Calculated properties

amorphous InGaZnO4 of low density (5.24 g/cm³), O atom (bonded to 2 In and 2 Zn; 3.83 Å from the defect) at interstitial H (charge -1; as a hydroxyl; nearest metals Zn at 2.7 Å, In at 2.8 Å, Ga at 2.8 Å, In at 3.0 Å and Zn at 3.1 Å)
functional: DFT-r2SCAN
remark: not checked against measurements; a learned potential made the glass; metals trap two of the electrons, and in HSE06 such forms are almost never as stable as charge +1; includes a lasting rearrangement of the glass; without the cell's charged background, about 0.2 eV higher per unit of positive charge; with the core hole its sign may differ
initial-state contribution to the O 1s binding energy shift from the average over O atoms in the defect-free film: 0.24 eV
initial-state oxygen 1s core-electron binding energy minus that of the same atom without the defect: -0.09 eV